Sr2Cu4GeAs3 (space group C222, #21) by HSE -> density of states within about 0.4 eV of the Fermi energy 0.250 states/eV per atom
Mg4La2RhAg (space group Amm2, #38), neutral vacancy on the La sublattice (VLa) (17-fold site), 32-atom host supercell by GGA-PBEsol -> density of states within about 0.4 eV of the Fermi energy 0.634 states/eV per atom
BaIr2O6 (space group P-31m), neutral Ir vacancy, 27-atom cell by HSE -> density of states within about 0.4 eV of the Fermi energy 0.302 states/eV per atom
VGe2 (space group P6222) by PBEsol+SOC -> density of states within about 0.4 eV of the Fermi energy 0.528 states/eV per atom
Pu2Zn3Pd (space group R-3m) by r²SCAN (remark: not the ground state) -> density of states within about 0.4 eV of the Fermi energy 1.226 states/eV per atom, spin polarization ratio near the Fermi energy 53.18 %, maximum atom-resolved spin moment 5.361 Bohr magnetons
V2WMoTe8 (space group Pmm2, #25), As substituting for Te (As_{Te}) (next to 2 Mo and 1 V), 1 in every 16 substituted by rVV10 -> density of states within about 0.4 eV of the Fermi energy 0.616 states/eV per atom, total spin magnetic moment of the cell 2.924 Bohr magnetons, maximum atom-resolved spin moment 0.743 Bohr magnetons
SrMg4Zn (space group Pmma, #51), Cd substituting for Mg (CdMg) (next to 6 Mg, 4 Sr and 2 Zn), 1 in every 16 substituted by r²SCAN+SOC -> density of states within about 0.4 eV of the Fermi energy 0.447 states/eV per atom
TaW3S5Se3 (space group P1, #1), Sb substituting for Se (SbSe) (site 3 of 3), 1 in every 6 substituted by GFN1-xTB (tight binding) -> density of states within about 0.4 eV of the Fermi energy 0.389 states/eV per atom
WC-type ZrTe, vanadium substituting for Zr, 1 in every 18 substituted by GGA-PBEsol -> density of states within about 0.4 eV of the Fermi energy 0.353 states/eV per atom, spin polarization ratio near the Fermi energy 21.15 %, total spin magnetic moment of the cell 0.832 Bohr magnetons, maximum atom-resolved spin moment 1.336 Bohr magnetons
Mg5Zn4Al4 (space group P-1), neutral Zn-on-Mg antisite (4-fold site), 26-atom cell by LDA -> density of states within about 0.4 eV of the Fermi energy 0.392 states/eV per atom
Sc8N5 (space group R-3m, #166), neutral vacancy on the Sc sublattice (VSc) (site 3 of 4), 52-atom host supercell by r²SCAN+rVV10 -> density of states within about 0.4 eV of the Fermi energy 0.411 states/eV per atom
Co2ZrSi2 (space group I4/mmm, #139), Ir substituting for Co (IrCo), 25% Ir-doped by GGA-PBEsol -> density of states within about 0.4 eV of the Fermi energy 0.526 states/eV per atom
PtCu3 (space group Pm-3m, #221), Pb substituting for Cu (PbCu), 1 in every 24 substituted by r²SCAN+SOC -> density of states within about 0.4 eV of the Fermi energy 0.332 states/eV per atom
Y8GeSe3S3 (space group R-3m), neutral C interstitial, 30-atom cell by HISS -> density of states within about 0.4 eV of the Fermi energy 0.319 states/eV per atom
Ba2CuO3 (space group Immm, #71), S substituting for O (SO) (next to 2 Cu), 1 in every 15 substituted by GGA-PBEsol -> density of states within about 0.4 eV of the Fermi energy 0.129 states/eV per atom
Ti (space group P6/mmm), Nb substituting for Ti (11-fold site), 1 in 48 by HSE -> density of states within about 0.4 eV of the Fermi energy 0.675 states/eV per atom
Ca2PtSi (space group R3m, #160), Au substituting for Pt (AuPt), 1 in every 7 substituted by GGA-PBEsol -> density of states within about 0.4 eV of the Fermi energy 0.669 states/eV per atom
Pd5Ag3 (space group Cmmm) by r²SCAN -> density of states within about 0.4 eV of the Fermi energy 0.785 states/eV per atom, Voigt–Reuss–Hill shear modulus 43.73 GPa, Hill-averaged Young's modulus 119.5 GPa, Hill-averaged Poisson ratio 0.367, polycrystalline longitudinal sound velocity 4.290 km/s, shear sound speed (polycrystalline) 1.967 km/s
ZrTiNbN3 (space group C2/c, #15), neutral Zr-on-Nb antisite defect (ZrNb), 36-atom host supercell by vdW-DF2 -> density of states within about 0.4 eV of the Fermi energy 0.431 states/eV per atom
Mg7Au (space group Fm-3m, #225), Pb substituting for Mg (PbMg) (next to 12 Mg), 1 in every 56 substituted by GGA-PBEsol (remark: doubtful) -> density of states within about 0.4 eV of the Fermi energy 0.466 states/eV per atom
Sr3CaFe4O12 (space group Amm2), neutral Sr vacancy (site 3 of 3), 40-atom cell by r²SCAN -> density of states within about 0.4 eV of the Fermi energy 0.204 states/eV per atom, spin polarization ratio near the Fermi energy -5.58 %, maximum atom-resolved spin moment 3.172 Bohr magnetons
Ni3Sn2 (space group C2/m, #12) by r²SCAN -> density of states within about 0.4 eV of the Fermi energy 0.535 states/eV per atom
RuNiGaAl (space group Pmmm, #47), neutral vacancy on the Ga sublattice (VGa), 32-atom host supercell by HSE -> density of states within about 0.4 eV of the Fermi energy 0.170 states/eV per atom
LaHf2Zn9 (space group R-3m, #166), neutral vacancy on the Hf sublattice (VHf), 36-atom host supercell by HSEsol -> density of states within about 0.4 eV of the Fermi energy 0.457 states/eV per atom
BiSbAs2 (space group Pm), neutral As vacancy (next to 2 Bi and 4 Sb), 32-atom cell by GGA-PBEsol -> density of states within about 0.4 eV of the Fermi energy 0.273 states/eV per atom
Mg14AgIn (space group P4/mmm, #123), neutral vacancy on the Mg sublattice (VMg) (site 2 of 5), 32-atom host supercell by GGA-PBEsol -> density of states within about 0.4 eV of the Fermi energy 0.440 states/eV per atom
La3Pd2CuAl3 (space group P31m, #157) by HSE -> density of states within about 0.4 eV of the Fermi energy 0.429 states/eV per atom
CaAu6Ge2 (space group P4/mmm, #123), Zn substituting for Au (ZnAu) (12-fold site), 1 in every 24 substituted by GGA-PBEsol -> density of states within about 0.4 eV of the Fermi energy 0.309 states/eV per atom
Zr6RhSn (space group Pm-3, #200) by LDA -> density of states within about 0.4 eV of the Fermi energy 1.156 states/eV per atom
HfAg3S4 (space group P-43m, #215), Sc substituting for Hf (ScHf), 1 in every 4 substituted by r²SCAN+SOC -> density of states within about 0.4 eV of the Fermi energy 0.732 states/eV per atom
Pd3NiSi4 (space group Pm) by HSE -> density of states within about 0.4 eV of the Fermi energy 0.237 states/eV per atom
Ca2YAu3 (space group Cmmm, #65), neutral Y-on-Ca antisite defect (YCa), 24-atom host supercell by GGA-PBEsol -> density of states within about 0.4 eV of the Fermi energy 0.587 states/eV per atom